DFT results

[PBEsol] HfTiNbGe [P4mm, No. 99]: elastic constant C13 = 103.6 GPa, elastic constant C33 = 225.6 GPa, elastic constant C44 = 74.29 GPa, Poisson's ratio (Hill average) = 0.334, longitudinal speed of sound in a polycrystal = 4.743 km/s, transverse speed of sound in a polycrystal = 2.366 km/s